* VCa2F8 (space group C2/m): r2SCAN+U elastic constant C46 13.2 GPa
* LaOS (space group I4/mmm): r²SCAN formation energy -2.9 eV atom⁻¹
* AmS2O9 (space group P-1): r²SCAN americium site moment 2.53 μB
* PdBa2F6 (space group Cmce): r²SCAN c-axis electron effective mass 17 m₀, electron effective mass along [010] 17 m₀
* AgIn2 (space group Fm-3m): r²SCAN unscreened Drude ħω_p 8.15 eV, lowest bulk plasmon energy 9.98 eV, plasmonic FOM (−Re ε/Im ε) at 633 nm 1.6, solar absorptance αs (opaque) 18 %, visible light transmittance of a 10 nm film 17 %, average imaginary part of the interband relative permittivity (800–2500 nm) 28
* Ca2AuZn3Al4 (space group P-4m2): r²SCAN electronic density of states N(EF) with SO coupling 0.35 per eV per atom
* Heusler InNi2Mg (space group Fm-3m): r²SCAN Bader partial charge averaged over Mg sites 1.59 e, Bader partial charge averaged over Ni sites -0.79 e, Bader partial charge averaged over In sites -0.01 e
* Al2Zn9Sr3 (space group Immm): r²SCAN calculated VBM–CBM gap 0.0 eV
* Ga2Cu2ZrHf (space group P-6m2): r²SCAN D(EF) 0.23 per eV per atom
* NiAgSbS3 (space group P2_12_12_1), 121Sb Mössbauer effect: r²SCAN Sb isomer shift relative to InSb -4.46 mm/s, Sb quadrupole coupling constant 11.70 mm/s, Sb-site Vzz -26.7 ×10²¹ V/m², Sb-site field-gradient asymmetry parameter 0.45
* C16H15BrN2O (space group P-1): HSE calculated direct band gap 3.66 eV, calculated band gap in the presence of spin-orbit coupling 3.62 eV
* Mn2LaB6 (space group Immm): r²SCAN orbital-resolved DOS at EF for La 5d (eV⁻¹ per La atom) 0.19, orbital-resolved DOS at EF for La 4f (eV⁻¹ per La atom) 0.11, orbital-resolved DOS at EF for Mn 3d (eV⁻¹ per Mn atom) 0.55, orbital-resolved DOS at EF for B 2p (eV⁻¹ per B atom) 0.12
* PuAgKBr5 (space group C2/c): r2SCAN+rVV10 shifted to the HSE06 gap long-wavelength refractive index 1.77, high-frequency relative permittivity 3.15, refractive index at 589 nm 1.81, birefringence in the long-wavelength limit 0.013, birefringence at 589 nm 0.012, V-number 31
* Mg2NaRbSb2 (space group P4mm): r2SCAN+rVV10 formation energy -0.7 eV atom⁻¹
* WV14Zr (space group Cmmm): r²SCAN average Bader volume of Zr 15.1 Å^3, average Bader volume of V 13.7 Å^3, average Bader volume of W 22.9 Å^3
* PdK2Br4Cl2 (space group C2/m): r2SCAN+rVV10 density 3.83 g cm⁻³